Calculated properties

The reaction SiH2(NHtBu)2 → SiH2(NHtBu)* + NHtBu* (dissociative adsorption) on bare Si(100), with buckled dimers (p(2×2)) (1.18 nm² cell) was studied in HSE06-D3(BJ)//r2SCAN+rVV10 (remark: crowded by its periodic images; its k-points omit Γ, so the gap may be too wide), where its calculated thin-slab band gap with surface states for the activated complex equals 0.94 eV. The etch step (*O)SiCl3 + HF(g) → *OH + SiCl3F(g) (HF breaking the last Si-O back bond; once the site has reacted with 2 HCl) on α-cristobalite SiO2(101) with 4.9 Cl per nm² (1.63 nm² cell) was studied in HSE06-D3(BJ)//r2SCAN+rVV10, where its calculated electronic gap of the starting thin slab model, counting surface states equals 7.47 eV, its vacuum-aligned HOMO level of the starting slab equals -8.94 eV, its position of the slab's lowest empty level prior to reaction, with the vacuum level set to zero equals -1.47 eV, its calculated electronic band gap of the thin slab in the transition structure, with surface states included equals 5.99 eV, its calculated band gap Eg of the thin slab after reaction (surface states included, any gas-phase product removed) equals 7.68 eV and its position of the slab's highest occupied electronic level after the step and loss of any gaseous product (vacuum level set to zero) equals -9.23 eV.